Calculated properties

According to B1WC, CuAgCdSnSe4 [C2] (remark: doubtful: it includes the strain energy of another functional's geometry) has an energy of mixing from Cu2CdSnSe4 and Ag2CdSnSe4 in the I-42m structure of -0.879 meV/atom.